When a freestanding ZrO<sub>2</sub> membrane with (110) faces and 8 cation layers, derived from the polar oIII polymorph (Pca2_1) (c-axis polarization, substitution of 2 F for one O on both sides of the slab (3 per side, cell area 37 Å²)) is calculated with r2SCAN+rVV10 (remark: not checked against measurements; it may have no barrier to the lower form; only metastable), the mean bond length of F bound to 2 cations (inside the film) is 2.18 Å and the mean Bader charge of F bound to 2 cations (inside the film) is -0.81 e.